Simulation summary

* NEt3 adsorbed on Si(100)-(2×1), with one OH and one H on each dimer, and every OH on the same side of the row, coverage 0.85 per nm², intact: r²SCAN+rVV10 net Bader charge on the adsorbate 0.10 e, vacuum level shift on adsorption -0.53 eV
* Hf(NMe2)4 adsorbed on bare amorphous InGaZnO4, coverage 0.86 per nm², intact: r²SCAN+rVV10 (remark: partly dissociated, with a bond stretched by over 18%; one small patch, and a learned potential made the glass) net Bader charge on the adsorbate 0.31 e, vacuum level shift on adsorption -1.49 eV
* hexafluoroacetylacetone (enol) adsorbed on TiN(111), with a full layer of O in the places of the next N, and H on one O in three, coverage 1.08 per nm², intact: r²SCAN+rVV10 (remark: an idealized termination; a bond of the surface opens) net Bader charge on the adsorbate -1.01 e, work function change on adsorption 1.51 eV
* Al(N(CH3)2)Cp adsorbed on Al/Co-terminated CoAl(110): rev-vdW-DF2 net Bader charge on the adsorbate -0.30 e, work function change on adsorption (one adsorbate per 0.91 nm²) -0.91 eV, highest harmonic wavenumber of the adsorbate 3041 cm-1
* Co(acac)2 adsorbed on Si-terminated CoSi2(111) precovered with 16.1 Si per nm², 1.49 nm² cell, acac: acetylacetonate: rev-vdW-DF2 net Bader charge on the adsorbate -1.48 e, work function change on adsorption -1.16 eV, highest harmonic wavenumber of the adsorbate 3110 cm-1
* MeSH adsorbed on amorphous Si2N2O with 1.7 NH2, 3.4 OH and 3.4 NH per nm², coverage 0.85 per nm², intact: r²SCAN+rVV10 (remark: one small patch, and a learned potential made the glass; the surface is metastable, as it has a lower form) net Bader charge on the adsorbate -0.01 e, vacuum level shift on adsorption -0.02 eV
* AlMe2Cl adsorbed on GaN(0001), with NH2 on three in four of the top Ga atoms and NH3 on the rest, coverage 0.95 per nm², intact: r²SCAN+rVV10 (remark: the slab has an unscreened polarization field) net Bader charge on the adsorbate 0.00 e, vacuum level shift on adsorption 1.22 eV
* SiCl2 adsorbed on a bare NiAl(110) slab, coverage 1.08 per nm², intact: r²SCAN+rVV10 net Bader charge on the adsorbate -0.13 e, work function change on adsorption 0.20 eV
* Pd(acac)2 adsorbed on α-cristobalite SiO2(101) with 4.9 single silanols per nm², coverage 0.61 per nm², intact: r²SCAN+rVV10 net Bader charge on the adsorbate 0.10 e, vacuum level shift on adsorption -0.69 eV
* SiH4* on Si-terminated C54-TiSi2(111) with 4.4 preadsorbed CH3CH(CH3)O* per nm², 1.36 nm² cell: rev-vdW-DF2 (remark: the surface itself rearranges; the layer rearranges into a lower form than its reference; an adsorbed state may be short-lived; it may split as it lands; the search may have missed a lower arrangement of the layer) net Bader charge on the adsorbate 0.00 e, work function change on adsorption 0.01 eV, highest harmonic wavenumber of the adsorbate 2185 cm-1
* cyclo[C(CHCH)CH(O)CHCHCHCH] adsorbed on Ru(10-11): rev-vdW-DF2 net Bader charge on the adsorbate -1.32 e, work function change on adsorption (one adsorbate per 0.93 nm²) -1.05 eV, highest harmonic wavenumber of the adsorbate 3086 cm-1
* adsorbed H2Se on unpassivated Ge(100) with a p(2×2) buckled-dimer reconstruction, coverage 0.78 per nm², intact: r²SCAN+rVV10 (remark: at best metastable, as a reacted form is lower in r2SCAN+rVV10) net Bader charge on the adsorbate 0.16 e, vacuum level shift on adsorption -0.40 eV
* Cl adatom on clean β-Si3N4(10-10), coverage 0.76 per nm²: r²SCAN+rVV10 net Bader charge on the adsorbate -0.78 e, vacuum level shift on adsorption -0.16 eV, magnitude of the adsorbate's Hirshfeld spin moment 0.00 μB
* CH2 on CH3-precovered Ir(111) (7.8 CH3/nm²), 1.03 nm² cell: rev-vdW-DF2 (remark: the layer rearranges into a higher form than its reference, and a lower one may exist; an adsorbed state may be short-lived) net Bader charge on the adsorbate -0.24 e, work function change on adsorption -0.15 eV, highest harmonic wavenumber of the adsorbate 2974 cm-1
* TaNCl2(ads) on nitrogen-terminated ε-TaN(10-11): rev-vdW-DF2 (remark: some starts fell apart, so it may be short-lived) net Bader charge on the adsorbate -0.98 e, work function change on adsorption (one adsorbate per 1.12 nm²) 0.34 eV, highest harmonic wavenumber of the adsorbate 723 cm-1
* thiophene adsorbed on bare RuO2(110), coverage 0.85 per nm², intact: r²SCAN+rVV10 (remark: the slab's magnetism is unchecked; the slab's magnetism is probably much exaggerated) net Bader charge on the adsorbate 1.20 e, work function change on adsorption -1.05 eV, magnitude of the adsorbate's Hirshfeld spin moment 0.01 μB